Formula	Symmetry	System	Method	Reaction energy for formation from competing phases with the BEEF-vdW functional [meV/atom]
Cu₂PtSi	Pmmn	compare: mixture	BEEF-vdW against the same mixture relaxed again	52